Calculated properties

the first intermediate in the aqueous cleavage of the Hf-O bond of Hf(OSiH3)2(OH)-OSiH3 (a cluster model of a silicate of Hf) by HF with H3O⁺, 3 further explicit waters, etchant at 1 mol/L, its parts already together, a path on which the metal first binds the new group; at this point: with the bond whole and a new group other than water on the metal
functional: ωB97M-V/SMD//B3LYP-D4
WBI(Hf–O_leaving): 0.52
IAO atomic charge at the Hf centre: 1.76 e
IAO charge on the leaving O: -0.95 e
bond order (Wiberg) of the new Hf–F linkage: 0.67

the third transition state in the aqueous cleavage of the Hf-O bond of Hf(OH)3-OY(OH)2(H2O) (a cluster model of doped or mixed HfO2) by H3PO4, 3 further explicit waters, etchant at 1 mol/L, a path on which the metal first binds the new group; at this point: Hf-O breaks
functional: ωB97M-V/SMD//B3LYP-D4
WBI(Hf–O_leaving): 0.14
IAO atomic charge at the Hf centre: 1.72 e
IAO charge on the leaving O: -0.68 e

first transition state in the aqueous cleavage of the Hf-O bond of Hf(OH)3-OAl(OH)2(H2O) (a cluster model of doped or mixed HfO2) by H3PO4, 3 further explicit waters, etchant at 1 mol/L, a path on which the metal first binds the new group; at this point: Hf-O forms
functional: ωB97M-V/SMD//B3LYP-D4
WBI(Hf–O_leaving): 0.46
IAO atomic charge at the Hf centre: 1.79 e
IAO charge on the leaving O: -0.87 e
Wiberg bond order (WBO) of the forming hafnium–oxygen bond: 0.08

the first transition state in the aqueous cleavage of the Hf-O bond of HfF3-OHf(OH)3 (a cluster model of HfO2) by HCl, 3 further explicit waters, etchant at 1 mol/L, its parts already together, a path on which the metal first binds the new group; at this point: Hf-Cl forms
functional: ωB97M-V/SMD//B3LYP-D4
WBI(Hf–O_leaving): 0.59
IAO atomic charge at the Hf centre: 1.96 e
IAO charge on the leaving O: -0.80 e
Wiberg bond order (WBO) of the forming hafnium–chlorine bond: 0.10